According to DFT (PBEsol), a neutral Ga-on-P antisite (next to 1 Al and 3 Ga) in InGaAlP3 (space group P3m1, #156) (24-atom cell) has an average outward movement of the atoms coordinating the defect site of 0.088 Å and a maximum host-atom displacement of 0.130 Å.